First-principles data

CH(SH) insertion into H₃Si-SiH₃ by OrbMol (a learned potential, on PBE0 structures) => insertion barrier 12.04 kJ/mol, reaction energy -321.44 kJ/mol, singlet-triplet gap of the attacker 87.66 kJ/mol
B(OH) insertion into H₃C-SiH₃ by OrbMol (a learned potential, on PBE0 structures) => insertion barrier 107.37 kJ/mol, reaction energy -201.20 kJ/mol, singlet-triplet gap of the attacker 276.15 kJ/mol
BCl insertion into H₃Si-GeH₃ by HSE06 (PySCF) => insertion barrier 30.48 kJ/mol, reaction energy -229.20 kJ/mol, singlet-triplet gap of the attacker 203.46 kJ/mol
InI insertion into H₃Si-SnH₃ by CCSD(T) at the basis limit => insertion barrier 141.67 kJ/mol, reaction energy -8.53 kJ/mol, singlet-triplet gap of the attacker 289.02 kJ/mol
SiH(OH) insertion into H₃Si-SiH₂Cl by OrbMol (a learned potential, on PBE0 structures) => insertion barrier 24.47 kJ/mol, reaction energy -157.47 kJ/mol, singlet-triplet gap of the attacker 178.46 kJ/mol
BF insertion into H₃Si-SiH₂SiH₃ by ωB97M-V (Psi4, def2-TZVPD) => insertion barrier 95.32 kJ/mol, reaction energy -140.88 kJ/mol, singlet-triplet gap of the attacker 359.10 kJ/mol
BCl insertion into H₃Si-SiH₃ by CCSD(T) (Psi4, jul-cc-pV(D+d)Z) => insertion barrier 84.96 kJ/mol, reaction energy -196.61 kJ/mol, singlet-triplet gap of the attacker 244.62 kJ/mol
SiHCl insertion into H₃Ge-OH by HSE06 (Psi4) => insertion barrier -55.88 kJ/mol, reaction energy -281.07 kJ/mol